crystal  space group  case  theory  remark  theoretical band gap [eV]
hexagonal BMg3N3  -  (0001) biaxial strain, ε = +0.75%  PBEsol  -  1.21
Cd6S2Se3Te  P31m, No. 157  -  rSCAN  -  1.21
calcium zirconium nitride (CaZrN2)  R-3m, No. 166  +1% (0001) biaxial strain, out-of-plane dimension fixed  HSE06  -  1.46
Mo-Fe-Co-Pb compound MoFeCoPb  F-43m, No. 216  -  PBEsol+SOC  -  0.00
silver copper hafnium selenide (AgCuHfSe3)  Cmcm, No. 63  at the lattice parameters of InCuHfSe3  PBEsol  doubtful: the gap is so narrow that the bands may be crossed or inverted  0.04
Zr-Ru-Pd-Ga compound ZrRuPdGa  I-4m2, No. 119  -  PBEsol+DMFT  -  0.00
In2Ga2Sb3As  P3m1  -1.5% biaxial strain in the (0001) plane  LDA  -  0.00
Mo2Ru3Ag2Rh  Amm2  on the lattice of Mo2Ru3Ir2Rh  r2SCAN+SOC  -  0.00
Sc2AlInO6  P21/c  -  r2SCAN0+SOC  -  7.19
calcium oxide (CaO2)  Immm, No. 71  at 5 GPa  HSEsol  -  3.98
tantalum niobium germanide (TaNbGe)  Fmmm, No. 69  at the lattice parameters of TaNbSi  HSE06  -  0.00
In-Zn-Sn compound In3Zn2Sn  P4/mmm, No. 123  at the lattice parameters of Mg3Zn2Sn  HSE06  -  0.00